DFT results

Hf2InC MAX phase (P63/mmc), at 8 GPa / TPSS / DOS within ~0.2 eV of E<sub>F</sub> 0.243 states/eV per atom
PbSnSSe (R3m), +0.8% biaxial strain in the (0001) plane / PET-OMat-S (machine-learned potential) / volume per atom 27.6 Å3/atom
rhombohedral AlCuF<sub>6</sub> (R-3, No. 148) / PBEsol+D3(BJ) (remark: doubtful) / conduction-band effective mass 5.18 m0
CuHg2GaTe2SeS (P1, #1) / vdW-DF3-opt1 / enthalpy of formation -0.23 eV/atom
RbC2O2 (C2/m) / DFT (PBEsol) / volume per atom 16.7 Å3/atom
Zr2TiAu (P4/mmm), +0.8% biaxial strain in the (100) plane / HSE06 hybrid DFT (remark: without LO-TO splitting) / highest Γ-point phonon frequency 237 cm⁻¹
monoclinic AsCs<sub>2</sub>LiNa<sub>3</sub>Sb (Pm, No. 6) / DFT-LDA / volume per atom 31.8 Å3/atom
hexagonal AuBa<sub>2</sub>CuP<sub>2</sub> (P-6m2, No. 187) / r2SCAN meta-GGA (remark: doubtful) / ρ<sub>ab</sub> (phonon-limited, 300 K) 65.06 uOhm cm / phonon-induced electrical resistivity in the c direction at 300 K 187.2 uOhm cm / λ<sub>ep</sub> 0.192 / average distance an electron travels between collisions at 300 K 11.26 nm
WMo5 (Cmmm) / r2SCAN meta-GGA / wavenumber of the lowest-lying optical phonon at the Brillouin zone centre (negative if imaginary) 128.0 cm⁻¹
trigonal Si<sub>7</sub>Sn (P3m1, No. 156), -2.4% axial strain in the [1-100] direction / HSE06 hybrid DFT / DOS within ~0.2 eV of E<sub>F</sub> 0.039 states/eV per atom
tetragonal GaRh<sub>2</sub>Zr (I4/mmm, No. 139) / PET-OMat-S (machine-learned potential) / modulus of rigidity (Hill average) 65.55 GPa / Young's modulus (Voigt–Reuss–Hill average) 175.2 GPa / elastic stiffness coefficient c<sub>11</sub> 234.5 GPa / elastic stiffness coefficient c<sub>12</sub> 150.0 GPa / elastic stiffness coefficient c<sub>13</sub> 150.6 GPa / elastic stiffness coefficient c<sub>33</sub> 238.3 GPa
tetragonal CuF<sub>2</sub>O<sub>2</sub>Sr<sub>2</sub> (I4/mmm, No. 139) / r2SCAN meta-GGA / volume per atom 14.3 Å3/atom
monoclinic Ge<sub>2</sub>Pb<sub>7</sub>Sn<sub>3</sub> (Cm, No. 8) / HSE06 hybrid DFT / volume per atom 36.7 Å3/atom
InAl5P4Sb2 (P3m1) / rMS-RPBEl / DOS within ~0.4 eV of E<sub>F</sub> 0.089 states/eV per atom
rhombohedral BaCdMgPd (R3m, No. 160) / DFT-LDA / volume per atom 26.3 Å3/atom
tetragonal Al<sub>2</sub>GaInN<sub>4</sub> (P-42m, No. 111), +1% (001) biaxial strain / vdW-DF / calculated band gap 1.80 eV
rhombohedral Cl<sub>6</sub>CsRb<sub>2</sub>Tl (R3, No. 146) / HSE06 hybrid DFT / enthalpy of formation -1.59 eV/atom
rhombohedral Pb<sub>4</sub>SSe<sub>4</sub>Sn (R3m, No. 160) / rVV10 (remark: doubtful: the gap is so narrow that the bands may be crossed or inverted) / calculated band gap 0.04 eV
monoclinic AsBa<sub>4</sub>FSe<sub>2</sub> (P2/m, No. 10) / r2SCAN meta-GGA (remark: doubtful) / conduction-band effective mass 0.42 m0
rhombohedral Pb<sub>3</sub>S<sub>4</sub>SeSn<sub>2</sub> (R3m, No. 160), +1.6% equibiaxial strain in (0001), other strain components zero / PET-OMAD-S (machine-learned potential) / E<sub>strain</sub> 4.603 meV atom⁻¹ / average in-plane normal stress (+ tensile, − compressive) 1.773 GPa
tetragonal BeO (I4/m, No. 87), +1.5% (001) biaxial strain / GLLB-SC / calculated band gap 10.14 eV; vs measured: unstrained BeO (P63mc): band gap = 10.6 eV
Mg3AsBr3 (Pm) / r2SCAN meta-GGA / average distance from the Mg site to its 4 nearest neighbors 2.589 angstrom
hexagonal CN<sub>2</sub>Zr<sub>3</sub> (P-62m, No. 189) / HSE06 hybrid DFT / calculated band gap 0.00 eV
rhombohedral B<sub>2</sub>BaO<sub>6</sub>Sn (R-3, No. 148) / r2SCAN meta-GGA (remark: doubtful) / average distance from the Sn site to its 6 nearest neighbors 2.051 angstrom